rhombohedral Ba3PrRhO6 (No. 167) by r²SCAN (remark: 4f levels left out) -> E above hull 0.0 meV/atom, ρ 6.80 g/cm^3